{"formula": "SbSeCl", "sg": "C2/m", "xc": "HISS+SOC", "calculated lowest direct band-gap energy E_dir [eV]": 2.187}